Computed values

Task: estimate the RPBE result for the (11-20) surface of rhombohedral Cd<sub>5</sub>SSe<sub>4</sub> (space group R3m) (8.7 Å thick film).
Answer: ionization potential (IP) 5.7 eV